{"formula": "Pt (100) (Fm-3m) on top of CrN (100) (Fm-3m)", "xc": "r²SCAN+rVV10 with HSE06 band edges", "remark": "this method failed a lab check: a barrier's change between two metals on one substrate", "electron barrier [eV]": 0.447, "hole barrier [eV]": 1.17}
{"formula": "LiCl (001)/Cu (001) interface", "xc": "r²SCAN+rVV10", "spacing [Å]": 2.79}
{"formula": "TaSb2 (001) (C2/m) covered by HfRu (110) (Pm-3m)", "xc": "r²SCAN+rVV10", "work of separation [J/m²]": 3.58, "shortest distance across [Å]": 2.54, "contact potential [eV]": 0.806}
{"formula": "monoclinic RaGeS3", "sg": "P21/c", "xc": "r²SCAN+rVV10", "bulk modulus [GPa]": 28}
{"formula": "YGe in contact with Ge (110)", "xc": "r²SCAN with HSE06 band edges", "electron barrier [eV]": 0.517, "hole barrier [eV]": 0.136}
{"formula": "1L-MgI2/1L-SbI3", "xc": "r²SCAN+rVV10", "binding energy [meV/Å²]": 8.90, "spacing [Å]": 3.83, "interface dipole [eV]": -0.0319}
{"formula": "R-3m RbTmS2(10-14) on I-42d CuInSe2(110)", "xc": "r²SCAN+rVV10 with HSE06 band edges", "remark": "4f levels left out", "valence offset (film less substrate) [eV]": -1.12, "conduction offset (film less substrate) [eV]": 1.32}
{"formula": "junction between In0.3125Al0.3125Ga0.375P and In0.75Al0.125Ga0.125P on GaAs(001)", "xc": "HSE06 with spin–orbit coupling", "electron barrier from the first layer into the second [eV]": -0.123, "hole barrier from the first layer into the second [eV]": -0.126, "computed first layer's gap [eV]": 2.04, "computed second layer's gap [eV]": 1.80}
{"formula": "NaMgAs (001) (P4/nmm) covered by Bi2GeTe4 (0001) (R-3m)", "xc": "r²SCAN+rVV10", "work of separation [J/m²]": 0.320, "shortest distance across [Å]": 3.09, "interface dipole [eV]": 1.14}
{"formula": "ZrO2 (101) (P42/nmc)/CaMg2As2 (0001) (P-3m1) junction", "xc": "r²SCAN+rVV10 with HSE06 band edges", "valence offset (film less substrate) [eV]": -3.73, "conduction offset (film less substrate) [eV]": 0.121}
{"formula": "P21/c Ba2Bi2O5(100) on P-3m1 Sm2O2S(01-11)", "xc": "r²SCAN+rVV10", "work of separation [J/m²]": 0.633, "shortest distance across [Å]": 2.34, "interface dipole [eV]": -0.564}
{"formula": "HfGeO4 (112) (I41/a) covered by CdTe (110) (F-43m), fit 4", "xc": "r²SCAN+rVV10", "work of separation [J/m²]": 0.625, "shortest distance across [Å]": 2.19, "interface dipole [eV]": -0.945}
{"formula": "cubic GeSi7", "sg": "P-43m", "xc": "r²SCAN", "bulk modulus [GPa]": 94}
{"formula": "TaS2 (0001) (P63/mmc) on top of BaAl2Te4 (100) (P4/nbm)", "xc": "r²SCAN+rVV10 with HSE06 band edges", "remark": "this method failed a lab check: a barrier's change between two metals on one substrate", "electron barrier [eV]": 1.81, "hole barrier [eV]": 0.203}
{"formula": "SrTiN2 (001) (P4/nmm) covered by Pd3Te2 (010) (Cmcm)", "xc": "r²SCAN+rVV10", "shortest distance across [Å]": 2.20, "interface dipole [eV]": 2.50}
{"formula": "Zn in contact with Si (110)", "xc": "r²SCAN", "interface energy [J/m²]": 0.852}